DFT results

Task: estimate the B2GP-PLYP-D3(BJ)//ωB97X-D3(BJ) result for the Ru(O2CH)⁺ + O2CH⁻ channel in the electron-impact ion-pair dissociation of gas-phase Ru(O2CH)2 (remark: not checked against measurements).
Answer: thermochemical onset at 0 K 8.84 eV